Calculated properties

| Formula | Symmetry | System | Functional | Remark | Result |
|---|---|---|---|---|---|
| monoclinic ordered Sn0.125Ge0.8125Si0.0625 | Cm | neutral Ge vacancy (site 11 of 13), 32-atom cell | r²SCAN | - | DOS within ~0.4 eV of EF 0.154 states/eV per atom |
| tetragonal VNi2Si3 | P-4m2 | Mo on the vanadium site, 1 in 4 | r²SCAN-L | - | DOS within ~0.4 eV of EF 0.632 states/eV per atom |
| cubic MgScNi4 | F-43m | neutral Sc vacancy, 24-atom cell | HISS | - | DOS within ~0.4 eV of EF 0.598 states/eV per atom |
| trigonal Fe3Co2Ni5 | P3m1 | Zn on the Co site (next to 6 Co and 6 Ni), 25% Zn | HSE | doubtful: the run may have ended in a false, metastable or unconverged electronic or spin state | DOS within ~0.4 eV of EF 0.456 states/eV per atom; spin polarization near the Fermi level -51.45 %; total spin moment per cell 32.85 Bohr magnetons; highest spin moment of any atom 3.221 Bohr magnetons |
| orthorhombic V3SiC | Cmcm | N on the C site, 1 in 6 | MS-B86bl | - | DOS within ~0.4 eV of EF 0.600 states/eV per atom |
| triclinic In2AgAuAs4 | P-1 | - | GGA-PBEsol | - | DOS within ~0.4 eV of EF 0.268 states/eV per atom; mixing energy relative to InAuAs2 and InAgAs2 in the C2/m structure -1.502 meV/atom |
| tetragonal TiAgAl2 | P4/mmm | neutral Ti on the Al site, 32-atom cell | r²SCAN | - | DOS within ~0.4 eV of EF 0.519 states/eV per atom |
| tetragonal HfNiAl5 | P4/mmm | - | LDA | - | DOS within ~0.4 eV of EF 0.384 states/eV per atom |
| tetragonal V4SbSe8 | I-4m2 | neutral vanadium on the Se site (7-fold site), 26-atom cell | GGA-PBEsol | doubtful: a label or description may not fit the structure that was computed | DOS within ~0.4 eV of EF 0.718 states/eV per atom; spin polarization near the Fermi level -0.52 %; total spin moment per cell 7.232 Bohr magnetons; highest spin moment of any atom 1.299 Bohr magnetons |
| tetragonal YPd2Si2 | I4/mmm | - | GGA-PBEsol | - | DOS within ~0.4 eV of EF 0.506 states/eV per atom |
| cubic ordered In0.25Ga0.75P | Pm-3m | - | TPSS | - | DOS within ~0.4 eV of EF 0.456 states/eV per atom |
| orthorhombic TaMoS2Se2 | Pmc21 | neutral Se on the S site (next to 1 Mo and 2 Ta), 24-atom cell | N12 | - | DOS within ~0.4 eV of EF 0.492 states/eV per atom |
| tetragonal VRh2Ga | P4/mmm | Au on the Rh site, 1 in 16 | r²SCAN | - | DOS within ~0.4 eV of EF 0.599 states/eV per atom |
| rhombohedral Ca3La2 | R-3m | - | LDA | - | DOS within ~0.4 eV of EF 1.346 states/eV per atom |
| tetragonal MgLa2Zn3Al4 | P-4m2 | neutral Mg on the Al site (site 2 of 3), 30-atom cell | optPBE-vdW | - | DOS within ~0.4 eV of EF 0.367 states/eV per atom |
| orthorhombic Hf3ZnO | Cmcm | - | r²SCAN+rVV10 | - | DOS within ~0.4 eV of EF 0.538 states/eV per atom |